BiRu3O9 in P3c1, No. 158 | HSE06 | calculated band gap: 1.08 eV
CsInO2 in I-42d, No. 122 | r²SCAN | shear modulus: 18 GPa | Young's modulus: 48 GPa
Cs3LiGe4 in Pnma | r²SCAN | net moment: 0.00 μB per atom
ordered Mg0.5Zn0.5Be2N2 in C2/m, No. 12 | r²SCAN | volume: 7.6 Å³ per atom
Na4RuO4 in I4/m, No. 87 | r²SCAN (remark: the magnetic order is undecided) | largest atomic moment: 1.00 μB | magnetisation: 0.00 T | lead of parallel spins over the best other order: 0.0 meV per magnetic atom
MgVCrCuZnSn in C2/m, No. 12 | r²SCAN | energy of formation: -0.06 eV per atom
BiTaO5 in Cc, (100) surface | r²SCAN (remark: may be polar) | surface energy: 0.90 J/m²
MgAlBO4 in Pnma | r²SCAN+rVV10 | bulk modulus: 184 GPa
Hf2Nb2Fe4Ge3Si4 in I4/mmm, No. 139 | r²SCAN | energy of formation: -0.47 eV per atom
hexagonal phosphorus pentoxide | r²SCAN+rVV10 | density: 2.47 g/cm³ | cohesive energy: 5.15 eV/atom [observed: density = 2.3 g/cm³ (H-form), cohesive energy = 4.9512 eV per atom (hexagonal, 0 K)]
VMn5C3 in P2/m, No. 10 | r²SCAN | energy of formation: -0.12 eV per atom
FeScGeSe5 in P-1 | r²SCAN+rVV10 | energy of formation: -0.79 eV per atom
RuV2O5 in P-1 | HSE06 | energy of formation: -2.14 eV per atom
Ca2CuIn in Fmmm | r²SCAN | energy of formation: -0.32 eV per atom
YGeRuO6 in P312, No. 149 | r²SCAN+rVV10 | volume: 11.8 Å³ per atom
ZrNbAl in P6mm, No. 183, NM calculation | r²SCAN | energy of formation: -0.36 eV per atom
Al3OF7 in R3 | r²SCAN | net moment: 0.00 μB per atom
Tb2Fe2Si2C in C2/m | r²SCAN | energy of formation: -0.63 eV per atom
(211)-oriented CsCl-type RuGa surface | r²SCAN | surface energy: 2.16 J/m²
Mo2SiO6 in P21, No. 4 | r²SCAN | energy of formation: -2.36 eV per atom
PtAu2ZrO5 in Pm, No. 6 | r²SCAN | density: 10.64 g/cm³ | energy above competing phases: 169 meV/atom | cohesive energy: 4.92 eV/atom | states at Fermi level: 0.26 per eV per atom
trititanium pentoxide (Ti3O5) in C2, No. 5 | r²SCAN+U | net moment: 0.00 μB per atom
Mn2Fe2OsF15 in P21/c, No. 14 | r²SCAN+U | energy of formation: -2.53 eV per atom
Li5Ca3GeN5 in P1 | HSE06 | calculated least direct gap: 2.88 eV